GaN, layered hexagonal, buckling suppressed by constraint, Gd dopant on 16.7% of cation sites, epitaxially strained to the (0001) plane of the wurtzite phase at +3% biaxial strain, single Ga40Gd8N48 SQS by LDA (remark: not checked against measurements) -> film energy relative to the wurtzite-type film 326.2 meV per formula unit
AlN, layered hexagonal, buckling suppressed by constraint, Lu dopant on 16.7% of cation sites, epitaxially strained to the (0001) plane of the wurtzite phase at +3% biaxial strain, single Al40Lu8N48 SQS by LDA (remark: not checked against measurements) -> film energy relative to the wurtzite-type film 154.5 meV per formula unit
GaN, layered hexagonal, buckling suppressed by constraint, Sc dopant on 16.7% of cation sites, epitaxially strained to the (0001) plane of the wurtzite phase at -1% biaxial strain, single Ga40Sc8N48 SQS by HSE06 on r2SCAN+rVV10 geometries (remark: not checked against measurements) -> film energy relative to the wurtzite-type film 507.4 meV per formula unit
Al0.75Sc0.25N, layered hexagonal, buckling suppressed by constraint, La dopant on 16.7% of cation sites, epitaxially strained to the (0001) plane of the wurtzite phase at +1% biaxial strain, single Al28Sc12La8N48 SQS by HSE06 on r2SCAN+rVV10 geometries (remark: not checked against measurements) -> film energy relative to the wurtzite-type film 264.3 meV per formula unit
AlN, layered hexagonal, buckling suppressed by constraint, Gd dopant on 16.7% of cation sites, epitaxially strained to the (0001) plane of the wurtzite phase at -1% biaxial strain, single Al40Gd8N48 SQS by HSE06 on r2SCAN+rVV10 geometries (remark: not checked against measurements) -> film energy relative to the wurtzite-type film 486.9 meV per formula unit
layered hexagonal (held flat) AlN with Sc on 8.33% of the cation sites, clamped to the wurtzite phase's (0001) plane at -1% biaxial strain, one quasi-random Al44Sc4N48 cell by HSE06 on r2SCAN+rVV10 geometries (remark: not checked against measurements) -> film energy relative to the wurtzite-type film 455.9 meV per formula unit
layered hexagonal (held flat) GaN with Gd on 8.33% of the cation sites, clamped to the wurtzite phase's (0001) plane at -2% biaxial strain, one quasi-random Ga44Gd4N48 cell by PBEsol (remark: not checked against measurements) -> film energy relative to the wurtzite-type film 559.6 meV per formula unit
AlN, layered hexagonal, buckling suppressed by constraint, In dopant on 8.33% of cation sites, epitaxially strained to the (0001) plane of the wurtzite phase at -3% biaxial strain, single Al44In4N48 SQS by LDA (remark: not checked against measurements) -> film energy relative to the wurtzite-type film 720.3 meV per formula unit
(Mg, Ta) co-doped layered hexagonal AlN with 25% Mg and 12.5% Ta on the cation sites, layers held flat, epitaxially strained to the (0001) plane of the wurtzite phase at -1% biaxial strain, single Al30Mg12Ta6N48 SQS by HSE06 on r2SCAN+rVV10 geometries (remark: not checked against measurements) -> film energy relative to the wurtzite-type film 298.2 meV per formula unit
Al0.67Sc0.33N, layered hexagonal, buckling suppressed by constraint, Ga dopant on 8.33% of cation sites, epitaxially strained to the (0001) plane of the wurtzite phase at 0% biaxial strain, single Al28Sc16Ga4N48 SQS by PBEsol (remark: not checked against measurements) -> film energy relative to the wurtzite-type film 205.7 meV per formula unit
AlN, layered hexagonal, buckling suppressed by constraint, Sc dopant on 16.7% of cation sites, epitaxially strained to the (0001) plane of the wurtzite phase at -1% biaxial strain, single Al40Sc8N48 SQS by PBEsol (remark: not checked against measurements) -> film energy relative to the wurtzite-type film 364.3 meV per formula unit
Al0.67Sc0.33N, layered hexagonal, buckling suppressed by constraint, B dopant on 8.33% of cation sites, epitaxially strained to the (0001) plane of the wurtzite phase at -1% biaxial strain, single Al28Sc16B4N48 SQS by PBEsol (remark: not checked against measurements) -> film energy relative to the wurtzite-type film 192.7 meV per formula unit
layered hexagonal (held flat) GaN with B on 4.17% of the cation sites, clamped to the wurtzite phase's (0001) plane at -3% biaxial strain, one quasi-random Ga46B2N48 cell by PBEsol (remark: not checked against measurements) -> film energy relative to the wurtzite-type film 610.2 meV per formula unit
AlN, layered hexagonal, buckling suppressed by constraint, La dopant on 8.33% of cation sites, epitaxially strained to the (0001) plane of the wurtzite phase at -1% biaxial strain, single Al44La4N48 SQS by HSE06 on r2SCAN+rVV10 geometries (remark: not checked against measurements) -> film energy relative to the wurtzite-type film 498.9 meV per formula unit
Al0.75Sc0.25N, layered hexagonal, buckling suppressed by constraint, Ga dopant on 16.7% of cation sites, epitaxially strained to the (0001) plane of the wurtzite phase at +3% biaxial strain, single Al28Sc12Ga8N48 SQS by r2SCAN+rVV10 (remark: not checked against measurements) -> film energy relative to the wurtzite-type film 152.5 meV per formula unit
Al0.75Sc0.25N, layered hexagonal, buckling suppressed by constraint, Ga dopant on 8.33% of cation sites, epitaxially strained to the (0001) plane of the wurtzite phase at +3% biaxial strain, single Al32Sc12Ga4N48 SQS by PBEsol (remark: not checked against measurements) -> film energy relative to the wurtzite-type film 94.1 meV per formula unit
AlN, layered hexagonal, buckling suppressed by constraint, Lu dopant on 33.3% of cation sites, epitaxially strained to the (0001) plane of the wurtzite phase at +3% biaxial strain, single Al32Lu16N48 SQS by HSE06 on r2SCAN+rVV10 geometries (remark: not checked against measurements) -> film energy relative to the wurtzite-type film 171.8 meV per formula unit
Al0.67Sc0.33N, layered hexagonal, buckling suppressed by constraint, B dopant on 16.7% of cation sites, epitaxially strained to the (0001) plane of the wurtzite phase at 0% biaxial strain, single Al24Sc16B8N48 SQS by PBEsol (remark: not checked against measurements) -> film energy relative to the wurtzite-type film 192.6 meV per formula unit
ZnO, layered hexagonal, buckling suppressed by constraint, Mg dopant on 16.7% of cation sites, epitaxially strained to the (0001) plane of the wurtzite phase at -3% biaxial strain, single Zn40Mg8O48 SQS by r2SCAN (remark: not checked against measurements) -> film energy relative to the wurtzite-type film 366.7 meV per formula unit
AlN, layered hexagonal, buckling suppressed by constraint, B dopant on 8.33% of cation sites, epitaxially strained to the (0001) plane of the wurtzite phase at +1% biaxial strain, single Al44B4N48 SQS by r2SCAN (remark: not checked against measurements) -> film energy relative to the wurtzite-type film 343.5 meV per formula unit
layered hexagonal (held flat) Al0.75Sc0.25N with La on 8.33% of the cation sites, clamped to the wurtzite phase's (0001) plane at +2% biaxial strain, one quasi-random Al32Sc12La4N48 cell by HSE06 on r2SCAN+rVV10 geometries (remark: not checked against measurements) -> film energy relative to the wurtzite-type film 222.9 meV per formula unit
GaN, layered hexagonal, buckling suppressed by constraint, La dopant on 16.7% of cation sites, epitaxially strained to the (0001) plane of the wurtzite phase at +3% biaxial strain, single Ga40La8N48 SQS by r2SCAN+rVV10 (remark: not checked against measurements) -> film energy relative to the wurtzite-type film 361.8 meV per formula unit
layered hexagonal AlN, held flat, film constrained in plane to the (0001) net of the wurtzite phase, equibiaxial strain 0% by r2SCAN (remark: not checked against measurements) -> film energy relative to the wurtzite-type film 440.3 meV per formula unit
AlN, layered hexagonal, buckling suppressed by constraint, B dopant on 4.17% of cation sites, epitaxially strained to the (0001) plane of the wurtzite phase at -1% biaxial strain, single Al46B2N48 SQS by PBEsol (remark: not checked against measurements) -> film energy relative to the wurtzite-type film 465.2 meV per formula unit
layered hexagonal (held flat) AlN with Gd on 33.3% of the cation sites, clamped to the wurtzite phase's (0001) plane at +3% biaxial strain, one quasi-random Al32Gd16N48 cell by LDA (remark: not checked against measurements) -> film energy relative to the wurtzite-type film 208.3 meV per formula unit
ZnO, layered hexagonal, buckling suppressed by constraint, Mg dopant on 50% of cation sites, epitaxially strained to the (0001) plane of the wurtzite phase at 0% biaxial strain, single Zn24Mg24O48 SQS by HSE06 on r2SCAN+rVV10 geometries (remark: not checked against measurements) -> film energy relative to the wurtzite-type film 206.7 meV per formula unit
GaN, layered hexagonal, buckling suppressed by constraint, Sc dopant on 50% of cation sites, epitaxially strained to the (0001) plane of the wurtzite phase at 0% biaxial strain, single Ga24Sc24N48 SQS by r2SCAN+rVV10 (remark: not checked against measurements) -> film energy relative to the wurtzite-type film 172.9 meV per formula unit
layered hexagonal (held flat) Al0.75Sc0.25N with Y on 16.7% of the cation sites, clamped to the wurtzite phase's (0001) plane at -2% biaxial strain, one quasi-random Al28Sc12Y8N48 cell by HSE06 on r2SCAN+rVV10 geometries (remark: not checked against measurements) -> film energy relative to the wurtzite-type film 355.2 meV per formula unit
AlN, layered hexagonal, buckling suppressed by constraint, Lu dopant on 8.33% of cation sites, epitaxially strained to the (0001) plane of the wurtzite phase at +1% biaxial strain, single Al44Lu4N48 SQS by HSE06 on r2SCAN+rVV10 geometries (remark: not checked against measurements) -> film energy relative to the wurtzite-type film 330.7 meV per formula unit
GaN, layered hexagonal, buckling suppressed by constraint, La dopant on 8.33% of cation sites, epitaxially strained to the (0001) plane of the wurtzite phase at +1% biaxial strain, single Ga44La4N48 SQS by HSE06 on r2SCAN+rVV10 geometries (remark: not checked against measurements) -> film energy relative to the wurtzite-type film 468.3 meV per formula unit
layered hexagonal (held flat) AlN with Gd on 8.33% of the cation sites, clamped to the wurtzite phase's (0001) plane at -1% biaxial strain, one quasi-random Al44Gd4N48 cell by HSE06 on r2SCAN+rVV10 geometries (remark: not checked against measurements) -> film energy relative to the wurtzite-type film 495.0 meV per formula unit
ZnO, layered hexagonal, buckling suppressed by constraint, Mg dopant on 66.7% of cation sites, epitaxially strained to the (0001) plane of the wurtzite phase at +1% biaxial strain, single Mg32Zn16O48 SQS by PBEsol (remark: not checked against measurements) -> film energy relative to the wurtzite-type film 83.5 meV per formula unit